Computed values

Formula, Case, Method, Force on OH at 5.77 fs (positive back toward the surface) [eV/Å], Force on OH at 12.19 fs (positive back toward the surface) [eV/Å], Force on OH at 19.66 fs (positive back toward the surface) [eV/Å], Force on OH at 28.43 fs (positive back toward the surface) [eV/Å], Force on OH at 38.65 fs (positive back toward the surface) [eV/Å], Force on OH at 50.05 fs (positive back toward the surface) [eV/Å]
"hydroxylated monoclinic HfO2(-111), with 2.3 terminal OH and 2.3 bridging OH per nm²", "recoil ejection of OH from the surface, kick along the outward normal to the group OH as a whole, which has 2 O-Hf bonds to the surface and whose O lies 1.22 Å below the highest atom, 1.31 nm² cell at 0 K, one trajectory after a recoil of 8.009 eV", r2SCAN molecular dynamics, 3.59, 3.45, 2.54, 1.73, 1.07, 0.67